Computed values

AlB2-type ZrB2, substitutional P impurity at the B site (P_{B}), 1/16 substitution by PET-OMAD-S (machine-learned potential) → substitution energy E_sub 1.14 eV